ordered Ge₀.₅Si₀.₅O₂(100) (P4̄2₁m), 8.7 Å film | r²SCAN | E_vac − E_VBM 8.84 eV
Sn2GeSeTe2 (P3m1), (11-20) surface, 8.7 Å film | SCAN | E_vac − E_VBM 4.86 eV
WSeS (C2/m), sheet, 3 layers | optB86b-vdW | E_vac − E_VBM 5.12 eV
MgS₂(112̄0) (R3̄m), 9.8 Å film | r²SCAN | E_vac − E_VBM 5.18 eV